Calculated properties

| crystal | case | theory | remark | result |
|---|---|---|---|---|
| a-HfO<sub>2</sub> slab with 6.7 surface OH per nm² | reaction O-H* + Hf(OiPr)4 → O-Hf(OiPr)3* + iPrOH (Hf(OiPr)4 = tetraisopropoxohafnium) at a full inhibitor layer of bis(dimethylamino)dimethylsilane (bound by SiMe2(NMe2)2 + H* → SiC4H12N* + C2H7N; 1.7 per nm²), 1.19 nm² supercell | optB88-vdW//r2SCAN+rVV10 | not checked against measurements; a surface atom is drawn up, over an unknown barrier; one patch of a glass that a learned potential made | ΔE, separated reactants → adsorbed products -0.79 eV; overall reaction energy, separated reactants to separated products 0.04 eV |
| Ru (0001), bare | reaction Hf(NMe2)4 → C8H23HfN4* + H* (by C-H scission; Hf(NMe2)4 = tetrakis(dimethylamido)hafnium) at a full inhibitor layer of phenol (bound by phenol → C6H5O* + ½ H2; 2.5 per nm²), 10 Pa gas pressure, 1.57 nm² cell | transition-state theory on r2SCAN+rVV10 | not checked against measurements; with estimated vibrations | Arrhenius parameter E<sub>a</sub> for the rate constant from the adsorbed state at 250 °C 0.69 eV; log10 of the prefactor of the reaction from the adsorbed state in s⁻¹ at 250 °C 8.6; log k (base 10, k in s⁻¹) for the surface reaction from the adsorbed state at 250 °C 1.9; log10 k<sub>r</sub> (reverse reaction, k<sub>r</sub> in s⁻¹) at 250 °C 5.8; log10 of the reaction probability per impingement at T = 250 °C -9.3 |
| bare TiN(100) | MoO2Cl2 adsorbed on a full inhibitor layer of octylphosphonic acid (bound by OctPO3H2 → PC8H18O3* + ½ H2; 5.0 per nm²), less one molecule per cell,, 1.78 nm² cell, gas at 10 Pa | transition-state theory on optB88-vdW//r2SCAN+rVV10 | not checked against measurements; its electronic state is in doubt; with estimated vibrations | log10 of the equilibrium site occupancy (fraction of sites) by the intact molecule at 400 °C, neglecting reactions -5.8 |
| OH-covered Cu<sub>2</sub>O(100) (5.6 bridging OH per nm²), a model for native Cu oxide | HfCl4 adsorbed on a full inhibitor layer of bis(dimethylamino)dimethylsilane (bound by SiMe2(NMe2)2 + H* → SiC4H12N* + C2H7N; 1.4 per nm²), less one molecule per cell,, 1.43 nm² supercell | transition-state theory on HSE06-D3(BJ)//r2SCAN+rVV10 | not checked against measurements; with estimated vibrations | Arrhenius desorption activation energy of the intact molecule at 250 °C 1.96 eV; 150 °C rate constant for desorption as the intact molecule, as log10(k/s⁻¹) -6.3; 250 °C rate constant for desorption as the intact molecule, as log10(k/s⁻¹) -1.8; 350 °C rate constant for desorption as the intact molecule, as log10(k/s⁻¹) 1.2 |
| Cu (111), bare | reaction [C6H6N]* + Ru(EtCp)(NC4H4) → EtCp* + [C6H6N]Ru(NC4H4) (Ru(EtCp)(NC4H4) = (ethylcyclopentadienyl)(pyrrolyl)ruthenium) at a full inhibitor layer of aniline (bound by aniline → C6H6N* + ½ H2; 5.4 per nm²), 10 Pa gas pressure, 1.48 nm² cell | transition-state theory on optB88-vdW//r2SCAN+rVV10 | not checked against measurements; a higher saddle may lie on the way; a surface atom is drawn up, over an unknown barrier; no saddle was found; the products lie above the transition state; with estimated vibrations | log10 of the reaction probability per impingement at T = 250 °C -38.7 |
| SiO<sub>2</sub>(101) in the α-cristobalite phase functionalized with Si-H groups at 4.9 nm⁻² | reaction Si-H* + Hf(MeCp)2Me(OMe) → Si-Hf(MeCp)2(OMe)* + CH4 (Hf(MeCp)2Me(OMe) = methoxo(methyl)bis(methylcyclopentadienyl)hafnium), 10 Pa gas pressure, 1.63 nm² cell | transition-state theory on rev-vdW-DF2//r2SCAN+rVV10 | this method missed its lab check on sticking probabilities; with estimated vibrations | log10 of the net turnover frequency in s⁻¹ at 150 °C, neglecting competing reactions -18.9; log10 of the net turnover frequency in s⁻¹ at 250 °C, neglecting competing reactions -16.1; log10 of the net turnover frequency in s⁻¹ at 350 °C, neglecting competing reactions -14.2; log10 of the net turnover frequency in s⁻¹ at 450 °C, neglecting competing reactions -12.8 |
| W (110), bare | reaction Hf(MeCp)2Me2 → Hf(MeCp)Me2* + MeCp* (Hf(MeCp)2Me2 = dimethylbis(methylcyclopentadienyl)hafnium) at a full inhibitor layer of aniline (bound by aniline → C6H6N* + ½ H2; 2.7 per nm²), 1.48 nm² supercell | optB88-vdW//r2SCAN+rVV10 | not checked against measurements; from a constrained structure, not a true saddle; the inhibitors move aside, over an unknown barrier | apparent activation energy relative to the separated reactants 5.24 eV; activation barrier relative to the adsorbed state 6.27 eV |